{"compound": "AlN(10-10), with one OH on each top Al and one H on each top N", "system": "reaction O-H* + ZnEt2 → O-ZnEt* + C2H6 (first ligand exchange), 0.93 nm² cell", "method": "r2SCAN+rVV10", "TS bond length of the new H-C bond [Å]": 1.44, "TS bond length of the new Zn-O bond [Å]": 2.19, "TS bond length of the scissile O-H bond [Å]": 1.22, "TS bond length of the scissile Zn-C bond [Å]": 2.19, "lower limit on νi of the TS imaginary mode [1/cm]": 1137}